Calculated properties

Within transition-state theory on r²SCAN+rVV10, the reaction [C4H9S]* + MoO2Cl2 → Cl* + [C4H9S]MoO2Cl* at a full inhibitor layer of butanethiol (bound by BuSH → C4H9S* + ½ H2; 5.7 per nm²) on bare Ru(0001) (1.57 nm² cell, gas at 10 Pa) (remark: not checked against measurements; from a constrained structure, not a true saddle; the separated products may be too high; the top may be a constrained point on the way into the layer; with estimated vibrations) is found to have a lg(r_net / s⁻¹) per site, competing pathways excluded, T = 250 °C of -19.5, a lg(r_net / s⁻¹) per site, competing pathways excluded, T = 400 °C of -15.2 and a lg(r_net / s⁻¹) per site, competing pathways excluded, T = 550 °C of -12.5. The reaction SiMe3(NMe2) → C5H14NSi* + H* (by C-H scission; SiMe3(NMe2) = (dimethylamino)trimethylsilane) on clean Ir(111) surface (1.02 nm² periodic slab, gas held at 10 Pa) was studied in transition-state theory on rev-vdW-DF2//r²SCAN+rVV10 (remark: this method missed its lab check on sticking probabilities; assumes that the H is carried off), where its lg(r_net / s⁻¹) per site, competing pathways excluded, T = 150 °C equals 4.3, its lg(r_net / s⁻¹) per site, competing pathways excluded, T = 250 °C equals 3.3, its lg(r_net / s⁻¹) per site, competing pathways excluded, T = 350 °C equals 2.3 and its lg(r_net / s⁻¹) per site, competing pathways excluded, T = 450 °C equals 1.6. The reaction WCl5 → WCl4* + Cl* at a full inhibitor layer of acetylacetone (enol) (bound by Hacac → C5H7O2* + ½ H2; 2.7 per nm²), less one molecule per cell, on clean W(110) surface (1.48 nm² periodic slab, gas held at 10 Pa) was studied in transition-state theory on rev-vdW-DF2//r²SCAN+rVV10 (remark: not checked against measurements; the product can fall back, so it assumes a further step that takes 1 s; with estimated vibrations), where its lg(r_net / s⁻¹) per site, competing pathways excluded, T = 250 °C equals -2.4, its lg(r_net / s⁻¹) per site, competing pathways excluded, T = 400 °C equals -1.8 and its lg(r_net / s⁻¹) per site, competing pathways excluded, T = 550 °C equals -1.5. Within transition-state theory on optB88-vdW//r²SCAN+rVV10, the reaction Mo(PhEt)2 → Mo(PhEt)* + PhEt (Mo(PhEt)2 = bis(ethylbenzene)molybdenum) at a full inhibitor layer of butanal (bound by butanal → C4H8O*; 0.9 per nm²) on amorphous Si3N4 film surface with NH2 and NH site densities of 4.3 and 4.3 nm⁻², respectively (1.16 nm² periodic slab, gas held at 10 Pa) (remark: not checked against measurements; crowded by its periodic images; from a constrained structure, not a true saddle; its edge-sharing tetrahedra may be unusually reactive; one patch of a glass that a learned potential made; the separated products may be too high; the slab has a lower form; with estimated vibrations) is found to have a lg(r_net / s⁻¹) per site, competing pathways excluded, T = 150 °C of -11.2, a lg(r_net / s⁻¹) per site, competing pathways excluded, T = 250 °C of -7.7 and a lg(r_net / s⁻¹) per site, competing pathways excluded, T = 350 °C of -6.0.